| Compound | Symmetry | System | Theory | Closest He-Ti contact [Å] | Closest He-N contact [Å] | Distance between the He atom and the closest Ti site of the perfect lattice [Å] |
|---|---|---|---|---|---|---|
| Ti2N | P42/mnm | interstitial He, most stable site without zero-point energy, He next to 4 Ti and 1 N | r2SCAN | 1.82 | 2.21 | 1.60 |